Calculated properties

Compound; System; Method; Remark; Infrared intensity (per cell, field normal to the surface) [km/mol]
amorphous SiO2 slab bearing 4.1 OH per square nanometer of surface; "band of the bend of OH bonded to Si (mixed with the bend of OH bonded to Ru and Si; Si-O stretch of OH bonded to Si; the higher in wavenumber of 2 such; one mode per cell) at the reacting site before the step O-H* + O-Ru(C5H5)* → (O)2Ru* + CpH (earlier: RuCp2 binds at O-H and loses Cp as CpH), A_cell = 1.5 nm²"; DFT (PBEsol); "not checked against measurements; one small patch, and a learned potential made the glass"; 3.5